crystal	space group	case	method	remark	result
AgPO3	C2/m	constrained to the AgAsO3 lattice	LDA	-	calculated band-gap energy 0.6 eV
W5Ag	Cmmm	-	PET-OMat-S (machine-learned potential)	without LO-TO splitting	highest optical phonon frequency at Γ 195 cm⁻¹
CrF6	R-3	under 4 GPa	rVV10	-	mean atomic volume 11 Å^3/atom
Ge3Si2C	P3m1	+1.6% biaxial strain in the (11-20) plane	r²SCAN+SOC	-	mean atomic volume 19 Å^3/atom